First-principles data

SiGe:C (F-43m, [C] = 1.5×10²¹ cm⁻³, 6.25% of the Ge sublattice), ordered alloy, periodic array of neutral dopants, at the undoped r2SCAN lattice, no spin-orbit coupling by HSE06 on r²SCAN geometries (remark: not checked against measurements) => band velocity relative to the undoped band's (corrected for the array's band folding, conduction band, at the level that one electron per dopant would reach) 0.96, spectral weight kept by the unfolded band (conduction band, at the level that one electron per dopant would reach) 89 %, share of the band on C (conduction band, at the level that one electron per dopant would reach) 2.5 %, share of the band on the replaced atom before doping (conduction band, at the level that one electron per dopant would reach) 3.3 %
amorphous Al2O3 with 7.2 OH per nm², reaction O-H* + MoO2Cl2 → O-MoO2Cl* + HCl at a full inhibitor layer of butylphosphonic acid (bound by BuPO3H2 + OH* → PC4H10O3* + H2O; 5.4 per nm²), less one molecule per cell,, 1.11 nm² cell, gas at 10 Pa by transition-state theory on r²SCAN+rVV10 (remark: not checked against measurements; a higher saddle may lie on the way; one patch of a glass that a learned potential made; the reference layer relaxed to a lower form; the slab has a lower form; with estimated vibrations) => log10 of the net rate per site in s⁻¹, ignoring competing reactions (250 °C) 1.2, log10 of the net rate per site in s⁻¹, ignoring competing reactions (400 °C) 0.6, log10 of the net rate per site in s⁻¹, ignoring competing reactions (550 °C) 0.3
pristine molybdenum (110) substrate, surface Mo atom (bonded to 10 Mo, and to Cl and Ta of the adsorbate; 0.1 Å above the adsorbate-free surface's top heavy atom; one of 4 alike) beside reacted TaCl5 (split into Cl3Ta (on Mo) and 2 × Cl (on Mo)), coverage 0.89 per nm² by r²SCAN+rVV10 (remark: other products may be lower) => shortest bond length Mo-Mo 2.57 Å, longest bond length Mo-Mo 3.22 Å, bond length Mo-Cl (to the adsorbate) 2.59 Å, bond length Mo-Ta (to the adsorbate) 2.69 Å
amorphous InGaZnO4 (cooled at 3 K/ps), O atom (bonded to 1 In, 1 Ga and 1 Zn; to 1 In, 2 Ga and 1 Zn without the defect; 1.93 Å from the defect) at an O vacancy (charge +2; the missing O was bonded to 1 Ga and 2 Zn; nearest metals Ga at 2.0 Å, Zn at 2.1 Å, Zn at 2.7 Å, Ga at 3.1 Å and Ga at 3.1 Å) by r2SCAN (remark: such values missed their lab check; a learned potential made the glass; the structure isn't a minimum in HSE06; includes a lasting rearrangement of the glass; the sign means little, as η is near 1) => quadrupole coupling C_Q of ¹⁷O -4.16 MHz, field-gradient asymmetry η 0.97
gaseous GeMe, name: methylgermanium by ωB97M-V//ωB97X-D3(BJ) (remark: not checked against measurements) => vertical ionization energy 6.97 eV, adiabatic ionization energy 6.90 eV, vertical electron affinity 0.65 eV, adiabatic electron affinity 0.71 eV, anion vertical detachment energy 0.76 eV
the gas-phase reaction InH3(AsH3) → InH3 + AsH3 by PBE0-D3(BJ) (remark: this method missed its lab check) => bond dissociation enthalpy at 298 K 35.4 kJ/mol, reaction entropy at 298 K and 1 bar 113 J/(mol K)
gas-phase dissociative ionization e⁻ + GeH2(NMe2) → GeH2⁺ (as loosely held pieces) + NMe2 + 2 e⁻ by CCSD(T)//ωB97X-D3(BJ) (remark: not checked against measurements) => thermochemical threshold energy at 0 K 11.02 eV
monoclinic HfO2 (space group P21/c), La on Hf's site next to a vacancy of O, charge -2, spin 1/2, on the O site with 3 Hf at a mean 2.08 Å, about C1 symmetry, nucleus: O with 4 Hf at 2.14 to 2.23 Å, 2.2 Å from the atom with the most spin by r²SCAN on HSE06 geometries => quadrupole coupling eQVzz/h of ¹⁷O 0.27 MHz, net spin on the atom (in its Voronoi cell) 0.055 electrons